Simulation summary

DFT (PBEsol) predicts that antiperovskite Ca3SnO in Pm-3m has a Hill-averaged shear modulus G_H of 50.14 GPa, an aggregate Young's modulus Y (VRH) of 117.6 GPa, a second-order elastic constant C11 of 119.5 GPa, a second-order elastic constant C12 of 30.17 GPa and a second-order elastic constant C44 of 54.15 GPa.
GFN1-xTB (tight binding) gives wurtzite Si0.5Ge0.5 in P6_3mc a Hill-averaged shear modulus G_H of 37.98 GPa, an aggregate Young's modulus Y (VRH) of 97.62 GPa and an E − E(I-4m2) of 31.15 meV atom⁻¹.
DFT (PBEsol) gives Hg2MgSTe2 in Imm2 (remark: doubtful) a Hill-averaged shear modulus G_H of 13.16 GPa, an aggregate Young's modulus Y (VRH) of 35.93 GPa, a Poisson's ratio (Hill) of 0.365, a v_L (polycrystal) of 3.091 km/s, an isotropic aggregate V_S of 1.426 km/s and a Debye temperature from elastic constants of 153.1 K.
In the lab, Ge (Fd-3m) shows a Young's modulus of 128 GPa, a microindentation hardness of 7.8 GPa and a longitudinal speed of sound of 5.41 km/s. In the lab, Ge (cubic, Fd-3m) shows a shear modulus of 53.82 GPa (298 K). In the lab, Ge (diamond cubic, Fd-3m) shows a Poisson's ratio of 0.278 (125 to 375 K). PET-MAD-S 1.6 (machine-learned potential) predicts that Ge (germanium) in P4_32_12 has a Hill-averaged shear modulus G_H of 42.21 GPa, an aggregate Young's modulus Y (VRH) of 101.3 GPa, a ΔE relative to the 2H diamond structure of 183.6 meV atom⁻¹, a Poisson's ratio (Hill) of 0.200, an empirical Vickers hardness estimate of 6.373 GPa and a v_L (polycrystal) of 4.412 km/s.
MACE-MPA-0+D3(BJ) (machine-learned potential) gives ScAl3O6 in R3 a Hill-averaged shear modulus G_H of 116.8 GPa, an aggregate Young's modulus Y (VRH) of 296.0 GPa, a second-order elastic constant C11 of 406.3 GPa, a second-order elastic constant C12 of 165.6 GPa, a second-order elastic constant C13 of 114.0 GPa and a second-order elastic constant C33 of 330.2 GPa.
PET-OMAD-S (machine-learned potential) predicts that Sc6InAlN8 in P-42m has a Hill-averaged shear modulus G_H of 47.28 GPa, an aggregate Young's modulus Y (VRH) of 128.0 GPa, a second-order elastic constant C11 of 186.2 GPa, a second-order elastic constant C12 of 123.5 GPa, a second-order elastic constant C13 of 127.6 GPa and a second-order elastic constant C33 of 181.8 GPa.
MACE-MPA-0 (machine-learned potential) gives CoPt3Ge2Si2 in Pm a Hill-averaged shear modulus G_H of 63.83 GPa, an aggregate Young's modulus Y (VRH) of 170.5 GPa, a Poisson's ratio (Hill) of 0.336, a v_L (polycrystal) of 4.705 km/s, an isotropic aggregate V_S of 2.341 km/s and a Debye temperature from elastic constants of 316.6 K.
PET-OMat-S (machine-learned potential) gives TiMoCo4 in F-43m a Hill-averaged shear modulus G_H of 107.1 GPa, an aggregate Young's modulus Y (VRH) of 271.8 GPa, a second-order elastic constant C11 of 313.9 GPa, a second-order elastic constant C12 of 137.2 GPa and a second-order elastic constant C44 of 121.8 GPa.
PET-OMAD-S (machine-learned potential) predicts that GeSc2Te4 in Cmme has a Hill-averaged shear modulus G_H of 29.98 GPa, an aggregate Young's modulus Y (VRH) of 74.42 GPa, an ω_max(Γ) of the simulation cell of 238.9 cm⁻¹ and an energy relative to the I-4m2 ordering of 5.439 meV atom⁻¹.
DFT (PBE) gives ordered Ge0.25Si0.75O2 in P2/m a Hill-averaged shear modulus G_H of 176.0 GPa, an aggregate Young's modulus Y (VRH) of 428.1 GPa, a Poisson's ratio (Hill) of 0.216, a v_L (polycrystal) of 10.21 km/s and an isotropic aggregate V_S of 6.143 km/s.
MACE-MPA-0 (machine-learned potential) gives ZnSnO3 (zinc tin trioxide) in R32 a Hill-averaged shear modulus G_H of 49.76 GPa, an aggregate Young's modulus Y (VRH) of 135.0 GPa, a second-order elastic constant C11 of 246.5 GPa, a second-order elastic constant C12 of 141.7 GPa, a second-order elastic constant C13 of 101.0 GPa and a second-order elastic constant C33 of 238.2 GPa.
MACE-MPA-0 (machine-learned potential) predicts that the Au-Cu-Ni-Sn compound AuCuNiSn in Pmn2_1 has a Hill-averaged shear modulus G_H of 28.02 GPa, an aggregate Young's modulus Y (VRH) of 78.05 GPa, a Poisson's ratio (Hill) of 0.393, a v_L (polycrystal) of 3.674 km/s, an isotropic aggregate V_S of 1.544 km/s and a Debye temperature from elastic constants of 208.7 K.
PET-OMAD-S (machine-learned potential) gives ordered Sn0.25Ge0.375Si0.375 in P3m1 a Hill-averaged shear modulus G_H of 29.99 GPa, an aggregate Young's modulus Y (VRH) of 77.60 GPa, a second-order elastic constant C11 of 106.2 GPa, a second-order elastic constant C12 of 44.06 GPa, a second-order elastic constant C13 of 34.83 GPa and a second-order elastic constant C33 of 125.7 GPa.
MACE-MPA-0+D3(BJ) (machine-learned potential) gives Y2In2AlGaN6 in Pm a Hill-averaged shear modulus G_H of 74.13 GPa, an aggregate Young's modulus Y (VRH) of 194.0 GPa, a Poisson's ratio (Hill) of 0.308, a v_L (polycrystal) of 6.267 km/s, an isotropic aggregate V_S of 3.298 km/s and a Debye temperature from elastic constants of 480.3 K.
MACE-MPA-0+D3(BJ) (machine-learned potential) predicts that InScO3 in R-3c has a Hill-averaged shear modulus G_H of 47.84 GPa, an aggregate Young's modulus Y (VRH) of 129.1 GPa, a second-order elastic constant C11 of 251.4 GPa, a second-order elastic constant C12 of 190.4 GPa, a second-order elastic constant C13 of 82.52 GPa and a second-order elastic constant C33 of 159.6 GPa.
SevenNet-0 (machine-learned potential) gives the Cr-Fe-Pd compound CrFePd6 in I4mm a Hill-averaged shear modulus G_H of 46.16 GPa, an aggregate Young's modulus Y (VRH) of 127.0 GPa, a second-order elastic constant C11 of 195.0 GPa, a second-order elastic constant C12 of 157.2 GPa, a second-order elastic constant C13 of 153.2 GPa and a second-order elastic constant C33 of 208.3 GPa.